Calculated properties

formula & system & functional & remark & result \\
\hline
antipolar Pbca HfO$_{2}$ (211) slab in vacuum (5 cation layers) & indexed on a 10.0 × 5.2 × 5.0 Å cell, with 3 HF taken up on each face per 89 Å² cell & r2SCAN+rVV10 & not checked against measurements & interlayer separation Δz between cation planes 1 and 2 (plane 1 at the surface, two-face average) 2.945 Å; interlayer separation Δz between cation planes 2 and 3 (plane 1 at the surface, two-face average) 2.936 Å \\
free-standing rutile (P42/mnm) SnO$_{2}$(110) slab with 4 cation layers & 2×1 cell, with 2 × (O added as a peroxide) on each face per 43 Å² cell & r2SCAN+rVV10 & not checked against measurements & interlayer separation Δz between cation planes 1 and 2 (plane 1 at the surface, two-face average) 3.334 Å; interlayer separation Δz between cation planes 2 and 3 (plane 1 at the surface, two-face average) 3.358 Å \\
unsupported (100) nanosheet of 8 cation layers taken from cubic rock-salt ZnO (Fm-3m) & 2×2 cell, with 2 HF taken up on each face per 36 Å² cell & r2SCAN+rVV10 & not checked against measurements & interlayer separation Δz between cation planes 1 and 2 (plane 1 at the surface, two-face average) 2.685 Å; interlayer separation Δz between cation planes 2 and 3 (plane 1 at the surface, two-face average) 2.136 Å; interlayer separation Δz between cation planes 3 and 4 (plane 1 at the surface, two-face average) 2.128 Å; interlayer separation Δz between cation planes 4 and 5 (plane 1 at the surface, two-face average) 2.132 Å \\
free-standing α-Al$_{2}$O$_{3}$(10$\bar{1}$0) slab (corundum, R$\bar{3}$c) with 12 cation layers & indexed on a 4.8 × 4.8 × 13.0 Å cell, with 2 × (3 O replaced by 2 N) on each face per 62 Å² cell & r2SCAN+rVV10 & not checked against measurements & interlayer separation Δz between cation planes 1 and 2 (plane 1 at the surface, two-face average) 1.330 Å; interlayer separation Δz between cation planes 2 and 3 (plane 1 at the surface, two-face average) 1.428 Å; interlayer separation Δz between cation planes 3 and 4 (plane 1 at the surface, two-face average) 1.395 Å; interlayer separation Δz between cation planes 4 and 5 (plane 1 at the surface, two-face average) 1.357 Å; interlayer separation Δz between cation planes 5 and 6 (plane 1 at the surface, two-face average) 1.383 Å; interlayer separation Δz between cation planes 6 and 7 (plane 1 at the surface, two-face average) 1.361 Å \\
antipolar Pbca Hf$_{0.5}$Zr$_{0.5}$O$_{2}$ (211) slab in vacuum (5 cation layers) & indexed on a 10.0 × 5.2 × 5.1 Å cell, Hf and Zr in alternate planes, with 4 × (O replaced by 2 F) on each face per 90 Å² cell & r2SCAN+rVV10 & not checked against measurements & interplanar spacing of cation planes 1 and 2, indexed from the surface with the higher vacuum energy level 2.945 Å; interplanar spacing of cation planes 2 and 3, indexed from the surface with the higher vacuum energy level 2.944 Å; interplanar spacing of cation planes 3 and 4, indexed from the surface with the higher vacuum energy level 2.943 Å; interplanar spacing of cation planes 4 and 5, indexed from the surface with the higher vacuum energy level 2.946 Å \\